SnZrF6, nanosheet, strained -1% along both in-plane axes; GGA-PBEsol; ionization energy 7.0 eV
Li6Cr2O7 (P2_1/c); PBE+U; E_f -2.2 eV/atom